DFT results

RPBE gives the (013) Sc$_3$As$_2$ surface (Pnma) (remark: on (013), next to Sc) a ΔE‡(NH$_3$* dissociation, RPBE) of 0.78 eV, a RPBE energy of the NH$_3$ dissociation transition state relative to the gas-phase molecule and clean surface of -0.119 eV and a RPBE dissociative adsorption energy of NH$_3$ (adjacent fragments) of -2.86 eV.